DFT results

Formula, Symmetry, Functional, Remark, Result
CoCu7, "Fm-3m, No. 225", DFT (PBEsol), not the ground state, bulk modulus 172 GPa
Br4Na2Zn, "Cmmm, No. 65", BEEF-vdW, -, computed energy gap 3.0 eV
CoFeSn2Zr2, "P4212, No. 90", PET-OMat-S (machine-learned potential), -, c44 58.47 GPa; Poisson's ratio (Hill) 0.261; vL (polycrystal) 4.874 km s⁻¹; vt (polycrystal) 2.772 km s⁻¹; Debye temperature (elastic) 349.0 K
AlCu2InSe4, "Fmm2, No. 42", r2SCAN meta-GGA, -, cell volume per atom 23 Å3/atom